Calculated properties

compound; functional; remark; transition-state C–C bond length for the bond being broken [Å]; net Bader charge of the adsorbate at the transition state [e]; ZPE correction to the forward barrier [eV]
the reaction CH3CC* → CH3C* + C* on Ir(111); rev-vdW-DF2; "the saddle has no imaginary mode on a rigid slab; the barrier may be too low, as DFT didn't follow the whole path"; 1.92; -0.54; -0.06